ZnO (P63mc) with H on 1.39% of the O sites (5.9×10²⁰ cm⁻³), periodic array of neutral dopants, at the undoped r2SCAN lattice, no spin-orbit coupling
functional: DFT (r2SCAN)
remark: the same calculation in HSE06 missed its lab check
EF − E_VBM: 2.123 eV
doping-induced increase in optical bandgap: 0.978 eV
electron optical effective mass: 0.425 m₀
ħω_p: 1.38 eV

Zn2SnO4 (P4122) with H on 1.56% of the O sites (7.7×10²⁰ cm⁻³), periodic array of neutral dopants, site beside 3 Zn and 1 Sn, at the undoped r2SCAN lattice, site symmetry 1, no spin-orbit coupling
functional: DFT (r2SCAN)
remark: the same calculation in HSE06 missed its lab check; the Fermi level is uncertain
EF − E_VBM: 2.954 eV
doping-induced increase in optical bandgap: 0.944 eV

aluminum-doped cubic ZnS (space group F-43m), 6.25% Zn-site substitution, 1.6×10²¹ cm⁻³, periodic dopants in the neutral charge state, lattice vectors of the r2SCAN-relaxed undoped host, spin-orbit effects omitted
functional: DFT (r2SCAN)
remark: the same calculation in HSE06 missed its lab check; the Fermi level is uncertain; the sampled k-points may miss some valleys
EF − E_VBM: 3.900 eV
doping-induced increase in optical bandgap: 1.341 eV

Te-doped InSb (F-43m, 4.5×10²⁰ cm⁻³, 3.12% of Sb sites substituted), without spin-orbit coupling, r2SCAN+rVV10 cell size and shape kept as before doping, periodically spaced neutral dopants
functional: TASK on r²SCAN geometries
remark: the same calculation in HSE06 missed its lab check; the sampled k-points may miss some valleys
EF − E_VBM: 1.394 eV
doping-induced increase in optical bandgap: 1.086 eV
electron optical effective mass: 0.197 m₀
ħω_p: 1.78 eV

Ga_Cd-doped wurtzite CdSe (P63mc, 2.78% of Cd sites, 4.9×10²⁰ cm⁻³), without spin-orbit coupling, r2SCAN+rVV10 cell size and shape kept as before doping, periodically spaced neutral dopants
functional: LAK on r²SCAN geometries
remark: the same calculation in HSE06 missed its lab check
EF − E_VBM: 2.359 eV
doping-induced increase in optical bandgap: 1.032 eV
electron optical effective mass: 0.354 m₀
ħω_p: 1.38 eV